First-principles data

1. H-passivated Si(110), reaction GaCl3(g) + H* → GaCl2* + HCl(g) (exchange with a surface group; the two bonds swap partners) at a surface Si atom, 1.25 nm² cell: r²SCAN+rVV10 zero-point energy correction to the adsorption energy before reaction 0.01 eV